Simulation summary

Compound	System	Theory	Remark	Decimal log of the ratio of uptake rates on TiN(100) and on SiO2 at 150 °C	Decimal log of the ratio of uptake rates on TiN(100) and on SiO2 at 250 °C
bare TiN(100) versus amorphous SiO2 with 4.1 OH per nm²	initial uptake of (2,4-dimethylpentadienyl)(ethylcyclopentadienyl)ruthenium after the inhibitor bis(dimethylamino)dimethylsilane (100 Pa; a layer with a one-molecule gap in each cell wherever it stays), precursor at 10 Pa	transition-state theory on r2SCAN+rVV10 (no better than guessing on published processes)	this method missed its lab check on sticking probabilities; first steps on ideal surfaces, not a film's selectivity; one patch of a glass that a learned potential made; the slab has a lower form; this approach missed its lab check on selectivity; uptake on SiO2 is rough; uptake on TiN(100) is rough	-8.1	-7.8